We ran MS-PBEl on the Cu2Pt3W (110) surface in No. 123 (7.8 Å film) and found that its density of states within about 0.2 eV of the Fermi level is 0.680 states/eV per atom.